r²SCAN+rVV10 predicts that Mg2ZnO3 in Pnma has a mass density of 4.79 g/cm³, an energy above the convex hull of competing phases of 22 meV per atom and a cohesive energy of the solid of 4.86 eV/atom.
r²SCAN+rVV10 predicts that CuHg2AlTe4 in Pmn21 has a magnetization M of 0.0 μ_B/atom.
DFT (r2SCAN) gives a neutral O monovacancy in Ba2BiV2O7(PO4) in P21/c a vacancy-induced change in total magnetic moment of 0.00 μ_B.
r²SCAN+rVV10 gives BaZn3O4 in I-42m a mass density of 6.08 g/cm³, an energy above the convex hull of competing phases of 120 meV per atom and a cohesive energy of the solid of 4.20 eV/atom.